[r2SCAN meta-GGA] rhombohedral Hf4C3 (R-3m, rhombohedral): wavenumber shift per unit pressure of the highest-lying mode = 3.7 cm-1/GPa, Grüneisen parameter of the highest-frequency mode = 1.05, lowest mode Grüneisen constant from 50 cm-1 upwards = 1.03, elastic bulk modulus = 182 GPa